Relaxed structures from a DFT study of the W adatom on Si-terminated C11b WSi2(112)

They can include metastable forms and reference structures, such as a clean host or a free molecule. Learned potentials proposed many of the starting structures, and made any amorphous part.

A slab (Si90W37), relaxed in r2SCAN with the first 54 atoms held:
127
Lattice="13.5435 4.5416 0 0 13.6248 0 0 0 24" pbc="T T F"
Si 3.346 2.271 6.5
Si 3.346 6.812 6.5
Si 7.861 6.812 6.5
Si 12.375 6.812 6.5
Si 3.346 11.354 6.5
Si 7.861 11.354 6.5
Si 12.375 11.354 6.5
Si 7.861 15.896 6.5
Si 12.375 15.896 6.5
Si 2.202 4.542 7.166
Si 6.716 4.542 7.166
Si 11.231 4.542 7.166
Si 2.202 9.083 7.166
Si 6.716 9.083 7.166
Si 11.231 9.083 7.166
Si 2.202 13.625 7.166
Si 6.716 13.625 7.166
Si 11.231 13.625 7.166
W 1.088 2.271 7.814
W 5.602 2.271 7.814
W 1.088 6.812 7.814
W 5.602 6.812 7.814
W 10.117 6.812 7.814
W 1.088 11.354 7.814
W 5.602 11.354 7.814
W 10.117 11.354 7.814
W 10.117 15.896 7.814
Si 4.488 4.542 8.463
Si 9.003 4.542 8.463
Si 13.517 4.542 8.463
Si 4.488 9.083 8.463
Si 9.003 9.083 8.463
Si 13.517 9.083 8.463
Si 4.488 13.625 8.463
Si 9.003 13.625 8.463
Si 13.517 13.625 8.463
Si 3.344 2.271 9.129
Si 3.344 6.812 9.129
Si 7.859 6.812 9.129
Si 12.373 6.812 9.129
Si 3.344 11.354 9.129
Si 7.859 11.354 9.129
Si 12.373 11.354 9.129
Si 7.859 15.896 9.129
Si 12.373 15.896 9.129
W 2.23 4.542 9.777
W 6.745 4.542 9.777
W 11.259 4.542 9.777
W 2.23 9.083 9.777
W 6.745 9.083 9.777
W 11.259 9.083 9.777
W 2.23 13.625 9.777
W 6.745 13.625 9.777
W 11.259 13.625 9.777
Si 1.103 2.274 10.374
Si 5.597 2.276 10.403
Si 1.105 6.823 10.431
Si 5.613 6.813 10.429
Si 10.103 6.824 10.399
Si 1.094 11.349 10.407
Si 5.619 11.357 10.424
Si 10.13 11.353 10.428
Si 10.129 15.896 10.407
Si 13.51 4.539 11.048
Si 4.482 4.532 11.113
Si 8.986 4.546 11.087
Si 4.484 9.076 11.104
Si 8.991 9.083 11.101
Si 13.509 9.107 11.082
Si 4.481 13.629 11.096
Si 8.993 13.608 11.098
Si 13.505 13.614 11.098
W 7.872 6.816 11.745
W 12.371 6.815 11.723
W 12.384 11.349 11.743
W 7.868 11.35 11.747
W 7.873 15.89 11.732
W 3.357 2.282 11.777
W 3.362 6.809 11.752
W 3.358 11.353 11.758
W 12.39 15.888 11.816
Si 6.729 4.552 12.342
Si 11.218 4.584 12.312
Si 6.72 9.095 12.348
Si 11.232 9.087 12.342
Si 2.223 13.556 12.349
Si 2.225 4.599 12.353
Si 2.212 9.077 12.351
Si 6.728 13.621 12.367
Si 11.241 13.634 12.37
Si 1.008 2.344 12.897
Si 5.673 2.259 13.1
Si 1.123 11.303 13.087
Si 10.073 15.83 13.105
Si 1.142 6.776 13.242
Si 5.649 6.807 13.216
Si 10.159 6.788 13.233
Si 5.643 11.318 13.22
Si 10.167 11.322 13.203
W 8.973 4.533 13.634
W 13.467 4.533 13.551
W 13.464 9.079 13.635
W 13.469 13.584 13.642
W 4.493 4.555 13.697
W 4.437 9.096 13.662
W 8.96 9.078 13.658
W 4.451 13.617 13.651
W 8.961 13.607 13.659
Si 12.443 6.724 14.345
Si 7.927 6.758 14.339
Si 7.953 11.289 14.348
Si 12.453 11.282 14.347
Si 7.882 15.831 14.332
Si 3.427 6.732 14.38
Si 3.368 11.386 14.397
W 2.107 1.042 14.582
Si 2.129 3.709 14.646
Si 11.182 3.929 14.66
Si 12.771 15.821 14.741
Si 6.718 4.327 14.79
Si 2.116 8.678 14.791
Si 6.621 8.765 14.806
Si 11.164 8.763 14.789
Si 6.612 13.179 14.845
Si 11.133 13.232 14.804
Si 4.116 2.357 14.952
Si 1.316 12.327 15.445

A slab (Si90W37), relaxed in r2SCAN with the first 54 atoms held:
127
Lattice="13.5435 4.5416 0 0 13.6248 0 0 0 24" pbc="T T F"
Si 3.346 2.271 6.5
Si 3.346 6.812 6.5
Si 7.861 6.812 6.5
Si 12.375 6.812 6.5
Si 3.346 11.354 6.5
Si 7.861 11.354 6.5
Si 12.375 11.354 6.5
Si 7.861 15.896 6.5
Si 12.375 15.896 6.5
Si 2.202 4.542 7.166
Si 6.716 4.542 7.166
Si 11.231 4.542 7.166
Si 2.202 9.083 7.166
Si 6.716 9.083 7.166
Si 11.231 9.083 7.166
Si 2.202 13.625 7.166
Si 6.716 13.625 7.166
Si 11.231 13.625 7.166
W 1.088 2.271 7.814
W 5.602 2.271 7.814
W 1.088 6.812 7.814
W 5.602 6.812 7.814
W 10.117 6.812 7.814
W 1.088 11.354 7.814
W 5.602 11.354 7.814
W 10.117 11.354 7.814
W 10.117 15.896 7.814
Si 4.488 4.542 8.463
Si 9.003 4.542 8.463
Si 13.517 4.542 8.463
Si 4.488 9.083 8.463
Si 9.003 9.083 8.463
Si 13.517 9.083 8.463
Si 4.488 13.625 8.463
Si 9.003 13.625 8.463
Si 13.517 13.625 8.463
Si 3.344 2.271 9.129
Si 3.344 6.812 9.129
Si 7.859 6.812 9.129
Si 12.373 6.812 9.129
Si 3.344 11.354 9.129
Si 7.859 11.354 9.129
Si 12.373 11.354 9.129
Si 7.859 15.896 9.129
Si 12.373 15.896 9.129
W 2.23 4.542 9.777
W 6.745 4.542 9.777
W 11.259 4.542 9.777
W 2.23 9.083 9.777
W 6.745 9.083 9.777
W 11.259 9.083 9.777
W 2.23 13.625 9.777
W 6.745 13.625 9.777
W 11.259 13.625 9.777
Si 1.105 2.26 10.406
Si 5.609 2.278 10.447
Si 1.099 6.807 10.421
Si 5.618 6.818 10.425
Si 10.117 6.817 10.412
Si 1.099 11.345 10.423
Si 5.614 11.366 10.433
Si 10.126 11.359 10.425
Si 10.118 15.898 10.428
Si 8.987 4.544 11.092
Si 4.48 4.551 11.069
Si 4.483 9.096 11.096
Si 9.002 9.094 11.101
Si 13.517 9.07 11.111
Si 4.462 13.648 11.121
Si 8.988 13.629 11.102
Si 13.509 13.616 11.098
Si 13.501 18.138 11.088
W 7.875 6.828 11.734
W 12.379 6.797 11.739
W 12.392 11.337 11.745
W 7.87 11.367 11.749
W 7.854 15.902 11.744
W 12.377 15.867 11.735
W 3.338 2.273 11.753
W 3.343 6.822 11.759
W 3.353 11.358 11.752
Si 11.213 4.537 12.334
Si 6.731 4.554 12.335
Si 6.732 9.117 12.34
Si 11.234 13.618 12.347
Si 6.694 13.675 12.343
Si 2.23 4.563 12.376
Si 2.212 9.072 12.353
Si 11.262 9.078 12.359
Si 2.207 13.578 12.393
Si 0.997 2.146 13.061
Si 1.118 6.814 13.157
Si 10.161 6.803 13.226
Si 5.685 6.863 13.18
Si 1.115 11.345 13.195
Si 10.167 11.34 13.22
Si 5.627 11.361 13.196
Si 10.148 15.871 13.232
Si 5.553 2.286 13.377
W 8.957 4.549 13.642
W 4.51 4.664 13.614
W 4.452 9.118 13.649
W 8.978 9.095 13.646
W 13.426 18.087 13.633
W 13.537 9.05 13.681
W 8.951 13.626 13.65
W 13.475 13.589 13.654
W 4.405 13.651 13.716
Si 7.912 6.792 14.334
Si 7.915 11.296 14.342
Si 12.423 11.282 14.334
Si 12.401 15.814 14.332
Si 7.869 15.866 14.328
W 2.889 2.844 14.414
Si 12.389 6.736 14.357
Si 3.498 6.9 14.367
Si 3.386 11.42 14.365
Si 11.131 4.248 14.789
Si 6.663 4.359 14.812
Si 6.655 8.831 14.802
Si 11.184 8.845 14.826
Si 2.114 9.436 14.806
Si 6.628 13.275 14.77
Si 11.147 13.343 14.815
Si 1.972 13.964 14.908
Si 2.1 5.123 15.065
Si 3.689 1.277 16.094

A slab (Si90W37), relaxed in r2SCAN with the first 54 atoms held:
127
Lattice="13.5435 4.5416 0 0 13.6248 0 0 0 24" pbc="T T F"
Si 3.346 2.271 6.5
Si 3.346 6.812 6.5
Si 7.861 6.812 6.5
Si 12.375 6.812 6.5
Si 3.346 11.354 6.5
Si 7.861 11.354 6.5
Si 12.375 11.354 6.5
Si 7.861 15.896 6.5
Si 12.375 15.896 6.5
Si 2.202 4.542 7.166
Si 6.716 4.542 7.166
Si 11.231 4.542 7.166
Si 2.202 9.083 7.166
Si 6.716 9.083 7.166
Si 11.231 9.083 7.166
Si 2.202 13.625 7.166
Si 6.716 13.625 7.166
Si 11.231 13.625 7.166
W 1.088 2.271 7.814
W 5.602 2.271 7.814
W 1.088 6.812 7.814
W 5.602 6.812 7.814
W 10.117 6.812 7.814
W 1.088 11.354 7.814
W 5.602 11.354 7.814
W 10.117 11.354 7.814
W 10.117 15.896 7.814
Si 4.488 4.542 8.463
Si 9.003 4.542 8.463
Si 13.517 4.542 8.463
Si 4.488 9.083 8.463
Si 9.003 9.083 8.463
Si 13.517 9.083 8.463
Si 4.488 13.625 8.463
Si 9.003 13.625 8.463
Si 13.517 13.625 8.463
Si 3.344 2.271 9.129
Si 3.344 6.812 9.129
Si 7.859 6.812 9.129
Si 12.373 6.812 9.129
Si 3.344 11.354 9.129
Si 7.859 11.354 9.129
Si 12.373 11.354 9.129
Si 7.859 15.896 9.129
Si 12.373 15.896 9.129
W 2.23 4.542 9.777
W 6.745 4.542 9.777
W 11.259 4.542 9.777
W 2.23 9.083 9.777
W 6.745 9.083 9.777
W 11.259 9.083 9.777
W 2.23 13.625 9.777
W 6.745 13.625 9.777
W 11.259 13.625 9.777
Si 1.103 2.268 10.434
Si 5.608 2.281 10.422
Si 1.102 6.802 10.424
Si 5.61 6.816 10.427
Si 10.127 6.814 10.424
Si 1.091 11.344 10.382
Si 10.127 11.349 10.423
Si 5.618 11.356 10.421
Si 10.124 15.898 10.415
Si 4.476 4.546 11.102
Si 8.992 4.548 11.096
Si 13.507 4.548 11.077
Si 4.473 9.083 11.113
Si 8.991 9.084 11.1
Si 13.509 9.082 11.101
Si 4.478 13.636 11.063
Si 8.996 13.625 11.096
Si 13.507 13.598 11.074
W 7.87 11.349 11.746
W 12.38 11.342 11.74
W 3.351 11.36 11.747
W 7.873 15.902 11.736
W 3.352 2.281 11.773
W 3.356 6.824 11.753
W 7.868 6.817 11.751
W 12.395 6.806 11.764
W 12.386 15.881 11.777
Si 6.724 4.561 12.35
Si 2.209 13.596 12.322
Si 6.744 13.645 12.33
Si 11.223 13.612 12.344
Si 2.205 4.528 12.365
Si 11.231 4.528 12.355
Si 2.21 9.059 12.371
Si 6.715 9.106 12.353
Si 11.236 9.064 12.354
Si 1.093 11.295 13.005
Si 5.661 2.281 13.173
Si 1.13 6.825 13.2
Si 5.636 6.821 13.21
Si 10.137 6.816 13.2
Si 5.657 11.352 13.196
Si 10.157 11.357 13.205
Si 10.131 15.901 13.207
Si 1.135 2.306 13.268
W 8.962 4.541 13.649
W 4.444 13.648 13.596
W 8.973 13.617 13.649
W 13.457 13.582 13.601
W 13.513 18.121 13.631
W 4.449 4.573 13.656
W 4.402 9.149 13.7
W 8.955 9.076 13.657
W 13.465 9.083 13.655
Si 7.894 6.769 14.345
Si 12.401 6.825 14.339
Si 7.918 11.312 14.347
Si 12.417 11.381 14.334
Si 7.889 15.851 14.338
Si 3.403 6.885 14.359
Si 3.377 11.473 14.357
Si 12.392 15.894 14.418
Si 3.517 2.403 14.487
Si 6.661 4.311 14.822
Si 11.176 4.702 14.842
Si 2.1 4.944 14.824
Si 6.615 8.788 14.819
Si 11.143 9.369 14.823
Si 6.634 13.321 14.783
Si 11.18 13.732 14.815
W 2.191 13.986 14.841
Si 2.019 9.438 14.923
Si 1.144 11.815 15.569

A slab (Si90W37), relaxed in r2SCAN with the first 54 atoms held:
127
Lattice="13.5435 4.5416 0 0 13.6248 0 0 0 24" pbc="T T F"
Si 3.346 2.271 6.5
Si 3.346 6.812 6.5
Si 7.861 6.812 6.5
Si 12.375 6.812 6.5
Si 3.346 11.354 6.5
Si 7.861 11.354 6.5
Si 12.375 11.354 6.5
Si 7.861 15.896 6.5
Si 12.375 15.896 6.5
Si 2.202 4.542 7.166
Si 6.716 4.542 7.166
Si 11.231 4.542 7.166
Si 2.202 9.083 7.166
Si 6.716 9.083 7.166
Si 11.231 9.083 7.166
Si 2.202 13.625 7.166
Si 6.716 13.625 7.166
Si 11.231 13.625 7.166
W 1.088 2.271 7.814
W 5.602 2.271 7.814
W 1.088 6.812 7.814
W 5.602 6.812 7.814
W 10.117 6.812 7.814
W 1.088 11.354 7.814
W 5.602 11.354 7.814
W 10.117 11.354 7.814
W 10.117 15.896 7.814
Si 4.488 4.542 8.463
Si 9.003 4.542 8.463
Si 13.517 4.542 8.463
Si 4.488 9.083 8.463
Si 9.003 9.083 8.463
Si 13.517 9.083 8.463
Si 4.488 13.625 8.463
Si 9.003 13.625 8.463
Si 13.517 13.625 8.463
Si 3.344 2.271 9.129
Si 3.344 6.812 9.129
Si 7.859 6.812 9.129
Si 12.373 6.812 9.129
Si 3.344 11.354 9.129
Si 7.859 11.354 9.129
Si 12.373 11.354 9.129
Si 7.859 15.896 9.129
Si 12.373 15.896 9.129
W 2.23 4.542 9.777
W 6.745 4.542 9.777
W 11.259 4.542 9.777
W 2.23 9.083 9.777
W 6.745 9.083 9.777
W 11.259 9.083 9.777
W 2.23 13.625 9.777
W 6.745 13.625 9.777
W 11.259 13.625 9.777
Si 1.109 2.271 10.445
Si 5.603 2.268 10.417
Si 1.099 6.814 10.429
Si 5.61 6.81 10.428
Si 10.13 6.811 10.436
Si 1.098 11.358 10.437
Si 5.609 11.359 10.428
Si 10.126 11.356 10.429
Si 10.127 15.899 10.438
Si 4.467 4.548 11.085
Si 8.989 4.539 11.109
Si 13.515 4.551 11.111
Si 4.479 9.083 11.093
Si 8.99 9.083 11.099
Si 13.517 9.067 11.105
Si 4.469 13.616 11.087
Si 8.989 13.623 11.093
Si 13.509 13.627 11.098
W 3.353 6.823 11.734
W 7.867 6.816 11.749
W 12.364 6.808 11.723
W 3.353 11.342 11.73
W 12.385 11.353 11.735
W 12.377 15.891 11.737
W 3.356 2.277 11.776
W 7.858 11.346 11.758
W 7.847 15.899 11.769
Si 11.236 4.544 12.341
Si 2.2 9.104 12.341
Si 6.722 9.086 12.342
Si 11.241 9.09 12.329
Si 11.243 13.634 12.339
Si 2.209 4.542 12.382
Si 6.721 4.526 12.355
Si 2.208 13.608 12.386
Si 6.725 13.636 12.365
Si 5.592 2.273 13.1
Si 1.125 6.816 13.203
Si 5.628 6.837 13.185
Si 10.167 6.783 13.195
Si 5.612 11.34 13.2
Si 10.183 11.338 13.204
Si 10.156 15.876 13.229
Si 1.137 11.349 13.273
Si 1.305 2.265 13.411
W 13.473 4.532 13.638
W 4.457 9.086 13.65
W 13.475 9.095 13.641
W 4.46 13.627 13.633
W 8.986 13.614 13.626
W 13.472 13.621 13.647
W 8.947 4.538 13.668
W 4.444 4.562 13.652
W 8.964 9.078 13.661
Si 3.359 6.771 14.339
Si 7.926 6.843 14.336
Si 12.46 6.764 14.301
Si 7.971 11.293 14.339
Si 12.426 11.305 14.334
Si 3.353 11.38 14.338
Si 12.423 15.855 14.328
Si 7.901 15.83 14.387
W 3.579 2.311 14.785
Si 11.17 4.292 14.796
Si 6.633 4.872 14.805
Si 11.182 8.789 14.776
Si 2.135 8.857 14.793
Si 6.639 8.994 14.809
Si 6.717 13.197 14.847
Si 11.156 13.356 14.797
Si 2.059 4.216 14.92
Si 2.119 13.974 14.888
Si 5.788 15.19 15.631

A slab (Si90W37), relaxed in r2SCAN with the first 54 atoms held:
127
Lattice="13.5435 4.5416 0 0 13.6248 0 0 0 24" pbc="T T F"
Si 3.346 2.271 6.5
Si 3.346 6.812 6.5
Si 7.861 6.812 6.5
Si 12.375 6.812 6.5
Si 3.346 11.354 6.5
Si 7.861 11.354 6.5
Si 12.375 11.354 6.5
Si 7.861 15.896 6.5
Si 12.375 15.896 6.5
Si 2.202 4.542 7.166
Si 6.716 4.542 7.166
Si 11.231 4.542 7.166
Si 2.202 9.083 7.166
Si 6.716 9.083 7.166
Si 11.231 9.083 7.166
Si 2.202 13.625 7.166
Si 6.716 13.625 7.166
Si 11.231 13.625 7.166
W 1.088 2.271 7.814
W 5.602 2.271 7.814
W 1.088 6.812 7.814
W 5.602 6.812 7.814
W 10.117 6.812 7.814
W 1.088 11.354 7.814
W 5.602 11.354 7.814
W 10.117 11.354 7.814
W 10.117 15.896 7.814
Si 4.488 4.542 8.463
Si 9.003 4.542 8.463
Si 13.517 4.542 8.463
Si 4.488 9.083 8.463
Si 9.003 9.083 8.463
Si 13.517 9.083 8.463
Si 4.488 13.625 8.463
Si 9.003 13.625 8.463
Si 13.517 13.625 8.463
Si 3.344 2.271 9.129
Si 3.344 6.812 9.129
Si 7.859 6.812 9.129
Si 12.373 6.812 9.129
Si 3.344 11.354 9.129
Si 7.859 11.354 9.129
Si 12.373 11.354 9.129
Si 7.859 15.896 9.129
Si 12.373 15.896 9.129
W 2.23 4.542 9.777
W 6.745 4.542 9.777
W 11.259 4.542 9.777
W 2.23 9.083 9.777
W 6.745 9.083 9.777
W 11.259 9.083 9.777
W 2.23 13.625 9.777
W 6.745 13.625 9.777
W 11.259 13.625 9.777
Si 1.097 2.278 10.353
Si 5.607 2.268 10.412
Si 1.097 6.816 10.414
Si 5.61 6.812 10.418
Si 10.104 6.816 10.394
Si 1.102 11.344 10.427
Si 5.614 11.356 10.428
Si 10.123 11.364 10.42
Si 10.132 15.899 10.424
Si 4.474 4.537 11.11
Si 8.993 4.542 11.092
Si 4.482 9.082 11.095
Si 8.99 9.089 11.088
Si 13.508 9.101 11.084
Si 4.484 13.63 11.111
Si 8.994 13.625 11.098
Si 13.509 13.632 11.094
Si 13.504 18.136 11.08
W 7.872 6.813 11.744
W 12.364 6.819 11.737
W 3.359 11.348 11.747
W 7.871 11.355 11.745
W 12.383 11.367 11.744
W 7.868 15.902 11.737
W 12.383 15.886 11.741
W 3.35 2.264 11.817
W 3.343 6.805 11.76
Si 6.721 9.096 12.342
Si 11.218 9.124 12.333
Si 11.234 4.546 12.352
Si 2.216 4.579 12.408
Si 6.726 4.556 12.361
Si 2.21 9.077 12.355
Si 2.231 13.542 12.362
Si 6.734 13.633 12.353
Si 11.232 13.641 12.354
Si 1.006 2.111 12.811
Si 5.705 2.272 13.102
Si 1.101 6.862 13.135
Si 5.68 6.806 13.2
Si 10.139 6.797 13.159
Si 5.656 11.328 13.207
Si 1.137 11.364 13.233
Si 10.155 11.353 13.231
Si 10.157 15.889 13.237
W 8.98 4.561 13.646
W 4.451 9.087 13.644
W 8.951 9.085 13.638
W 13.444 9.14 13.625
W 13.472 13.628 13.645
W 13.471 18.133 13.637
W 4.475 4.576 13.669
W 4.492 13.599 13.68
W 8.966 13.639 13.653
Si 7.91 6.78 14.345
Si 7.934 11.294 14.344
Si 12.404 11.345 14.347
Si 7.901 15.886 14.342
Si 12.43 15.852 14.341
Si 12.571 6.82 14.399
Si 3.521 6.872 14.367
Si 3.421 11.412 14.366
W 1.949 3.297 14.624
Si 2.125 14.307 14.717
Si 4.039 2.149 14.793
Si 11.168 4.26 14.812
Si 11.121 8.7 14.778
Si 6.644 8.833 14.813
Si 2.12 9.454 14.812
Si 6.679 13.273 14.814
Si 11.148 13.358 14.826
Si 6.682 4.412 14.853
Si 1.801 5.622 15.314

A slab (Si90W37), relaxed in r2SCAN with the first 54 atoms held:
127
Lattice="13.5435 4.5416 0 0 13.6248 0 0 0 24" pbc="T T F"
Si 3.346 2.271 6.5
Si 3.346 6.812 6.5
Si 7.861 6.812 6.5
Si 12.375 6.812 6.5
Si 3.346 11.354 6.5
Si 7.861 11.354 6.5
Si 12.375 11.354 6.5
Si 7.861 15.896 6.5
Si 12.375 15.896 6.5
Si 2.202 4.542 7.166
Si 6.716 4.542 7.166
Si 11.231 4.542 7.166
Si 2.202 9.083 7.166
Si 6.716 9.083 7.166
Si 11.231 9.083 7.166
Si 2.202 13.625 7.166
Si 6.716 13.625 7.166
Si 11.231 13.625 7.166
W 1.088 2.271 7.814
W 5.602 2.271 7.814
W 1.088 6.812 7.814
W 5.602 6.812 7.814
W 10.117 6.812 7.814
W 1.088 11.354 7.814
W 5.602 11.354 7.814
W 10.117 11.354 7.814
W 10.117 15.896 7.814
Si 4.488 4.542 8.463
Si 9.003 4.542 8.463
Si 13.517 4.542 8.463
Si 4.488 9.083 8.463
Si 9.003 9.083 8.463
Si 13.517 9.083 8.463
Si 4.488 13.625 8.463
Si 9.003 13.625 8.463
Si 13.517 13.625 8.463
Si 3.344 2.271 9.129
Si 3.344 6.812 9.129
Si 7.859 6.812 9.129
Si 12.373 6.812 9.129
Si 3.344 11.354 9.129
Si 7.859 11.354 9.129
Si 12.373 11.354 9.129
Si 7.859 15.896 9.129
Si 12.373 15.896 9.129
W 2.23 4.542 9.777
W 6.745 4.542 9.777
W 11.259 4.542 9.777
W 2.23 9.083 9.777
W 6.745 9.083 9.777
W 11.259 9.083 9.777
W 2.23 13.625 9.777
W 6.745 13.625 9.777
W 11.259 13.625 9.777
Si 1.092 2.282 10.402
Si 5.611 2.279 10.43
Si 1.104 6.81 10.444
Si 5.613 6.814 10.434
Si 10.127 6.811 10.433
Si 1.097 11.354 10.433
Si 5.609 11.357 10.433
Si 10.127 11.355 10.431
Si 10.125 15.895 10.431
Si 4.47 4.542 11.095
Si 8.992 4.546 11.096
Si 13.493 4.528 11.062
Si 4.477 9.082 11.105
Si 9 9.074 11.107
Si 13.512 9.09 11.084
Si 4.471 13.628 11.104
Si 8.993 13.622 11.097
Si 13.509 13.62 11.098
W 3.357 6.82 11.742
W 7.863 6.814 11.729
W 7.864 11.355 11.738
W 12.382 11.363 11.737
W 7.864 15.885 11.732
W 12.375 15.882 11.733
W 3.33 2.269 11.767
W 12.383 6.8 11.779
W 3.341 11.358 11.771
Si 6.706 4.553 12.331
Si 2.203 9.092 12.341
Si 6.717 9.092 12.337
Si 6.722 13.636 12.336
Si 11.227 13.639 12.338
Si 11.224 4.5 12.369
Si 11.246 9.097 12.375
Si 2.193 13.631 12.362
Si 2.225 4.565 12.46
Si 1.058 2.255 13.007
Si 5.673 2.254 13.204
Si 1.132 6.769 13.243
Si 5.648 6.806 13.204
Si 1.093 11.318 13.224
Si 5.648 11.341 13.209
Si 10.15 11.342 13.213
Si 10.15 15.88 13.242
Si 10.28 6.78 13.325
W 4.513 4.541 13.628
W 8.948 4.53 13.622
W 13.461 4.517 13.62
W 8.953 9.092 13.642
W 13.448 9.092 13.635
W 8.953 13.615 13.649
W 13.474 13.627 13.644
W 4.447 9.083 13.659
W 4.441 13.652 13.652
Si 7.936 6.76 14.307
Si 7.909 11.305 14.336
Si 12.424 11.302 14.34
Si 7.915 15.851 14.328
Si 12.373 15.896 14.341
Si 3.481 2.316 14.386
Si 3.428 6.694 14.384
Si 3.449 11.283 14.367
Si 6.676 4.308 14.778
W 12.659 6.705 14.846
Si 2.112 8.68 14.759
Si 11.107 8.652 14.812
Si 6.649 8.778 14.777
Si 2.169 13.178 14.819
Si 6.624 13.334 14.787
Si 11.163 13.356 14.777
Si 11.086 4.831 14.877
Si 1.407 3.254 15.216
Si 0.759 0.891 16.125

A slab (Si120W48), relaxed in r2SCAN with the first 72 atoms held:
168
Lattice="9.029 -13.6248 0 9.029 13.6248 0 0 0 24" pbc="T T F"
Si 7.861 -11.354 6.5
Si 7.861 -6.812 6.5
Si 12.375 -6.812 6.5
Si 3.346 -2.271 6.5
Si 7.861 -2.271 6.5
Si 12.375 -2.271 6.5
Si 3.346 2.271 6.5
Si 7.861 2.271 6.5
Si 12.375 2.271 6.5
Si 7.861 6.812 6.5
Si 12.375 6.812 6.5
Si 7.861 11.354 6.5
Si 6.716 -9.083 7.166
Si 11.231 -9.083 7.166
Si 6.716 -4.542 7.166
Si 11.231 -4.542 7.166
Si 2.202 0 7.166
Si 6.716 0 7.166
Si 11.231 0 7.166
Si 15.745 0 7.166
Si 6.716 4.542 7.166
Si 11.231 4.542 7.166
Si 6.716 9.083 7.166
Si 11.231 9.083 7.166
W 10.117 -11.354 7.814
W 5.602 -6.812 7.814
W 10.117 -6.812 7.814
W 5.602 -2.271 7.814
W 10.117 -2.271 7.814
W 14.631 -2.271 7.814
W 5.602 2.271 7.814
W 10.117 2.271 7.814
W 14.631 2.271 7.814
W 5.602 6.812 7.814
W 10.117 6.812 7.814
W 10.117 11.354 7.814
Si 9.003 -9.083 8.463
Si 4.489 -4.542 8.463
Si 9.003 -4.542 8.463
Si 13.518 -4.542 8.463
Si 4.489 0 8.463
Si 9.003 0 8.463
Si 13.518 0 8.463
Si 18.032 0 8.463
Si 4.489 4.542 8.463
Si 9.003 4.542 8.463
Si 13.518 4.542 8.463
Si 9.003 9.083 8.463
Si 7.859 -11.354 9.129
Si 7.859 -6.812 9.129
Si 12.373 -6.812 9.129
Si 3.344 -2.271 9.129
Si 7.859 -2.271 9.129
Si 12.373 -2.271 9.129
Si 3.344 2.271 9.129
Si 7.858 2.271 9.129
Si 12.373 2.271 9.129
Si 7.858 6.812 9.129
Si 12.373 6.812 9.129
Si 7.859 11.354 9.129
W 6.745 -9.083 9.777
W 11.259 -9.083 9.777
W 6.745 -4.542 9.777
W 11.259 -4.542 9.777
W 2.23 0 9.777
W 6.745 0 9.777
W 11.259 0 9.777
W 15.774 0 9.777
W 6.745 4.542 9.777
W 11.259 4.542 9.777
W 6.745 9.083 9.777
W 11.259 9.083 9.777
Si 10.127 -11.351 10.429
Si 5.612 -6.809 10.429
Si 10.127 -6.809 10.429
Si 5.612 -2.267 10.429
Si 10.127 -2.267 10.429
Si 14.641 -2.267 10.429
Si 5.612 2.274 10.429
Si 10.127 2.274 10.429
Si 14.641 2.274 10.429
Si 5.612 6.816 10.429
Si 10.127 6.816 10.429
Si 10.127 11.357 10.429
Si 8.993 -9.085 11.099
Si 4.478 -4.543 11.099
Si 8.993 -4.543 11.099
Si 13.507 -4.543 11.099
Si 4.478 -0.001 11.099
Si 8.993 -0.001 11.099
Si 13.507 -0.001 11.099
Si 18.022 -0.001 11.099
Si 4.478 4.54 11.099
Si 8.993 4.54 11.099
Si 13.507 4.54 11.099
Si 8.993 9.082 11.099
W 7.869 -11.356 11.746
W 7.869 -6.814 11.746
W 12.383 -6.814 11.746
W 3.354 -2.273 11.746
W 7.869 -2.273 11.746
W 12.383 -2.272 11.746
W 3.354 2.269 11.746
W 7.869 2.269 11.746
W 12.383 2.269 11.746
W 7.869 6.811 11.746
W 12.383 6.811 11.746
W 7.869 11.352 11.746
Si 6.722 -9.075 12.345
Si 11.237 -9.075 12.345
Si 6.722 -4.533 12.345
Si 11.237 -4.534 12.345
Si 2.208 0.008 12.345
Si 6.722 0.008 12.345
Si 11.237 0.008 12.345
Si 15.751 0.008 12.345
Si 6.722 4.55 12.345
Si 11.237 4.55 12.345
Si 6.722 9.091 12.345
Si 11.237 9.091 12.345
Si 10.157 -11.374 13.217
Si 5.643 -6.832 13.217
Si 10.157 -6.832 13.217
Si 5.643 -2.291 13.217
Si 10.157 -2.291 13.217
Si 14.672 -2.291 13.217
Si 5.643 2.251 13.217
Si 10.157 2.251 13.217
Si 14.672 2.251 13.217
Si 5.643 6.792 13.217
Si 10.157 6.792 13.217
Si 10.157 11.334 13.217
W 8.959 -9.081 13.653
W 4.445 -4.54 13.653
W 8.959 -4.54 13.653
W 13.474 -4.54 13.653
W 4.445 0.002 13.653
W 8.959 0.002 13.653
W 13.474 0.002 13.653
W 17.988 0.002 13.653
W 4.445 4.543 13.653
W 8.959 4.543 13.653
W 13.474 4.543 13.653
W 8.959 9.085 13.653
Si 7.913 -11.406 14.343
Si 7.913 -6.865 14.343
Si 12.427 -6.865 14.343
Si 3.398 -2.323 14.343
Si 7.913 -2.323 14.343
Si 12.427 -2.323 14.343
Si 3.398 2.218 14.343
Si 7.913 2.218 14.343
Si 12.427 2.218 14.343
Si 7.913 6.76 14.343
Si 12.427 6.76 14.343
Si 7.913 11.302 14.343
Si 6.629 -9.405 14.804
Si 11.143 -9.405 14.804
Si 6.629 -4.864 14.804
Si 11.143 -4.864 14.804
Si 2.114 -0.322 14.804
Si 6.629 -0.322 14.804
Si 11.143 -0.322 14.804
Si 15.658 -0.322 14.804
Si 6.629 4.219 14.804
Si 11.143 4.219 14.804
Si 6.629 8.761 14.804
Si 11.143 8.761 14.804
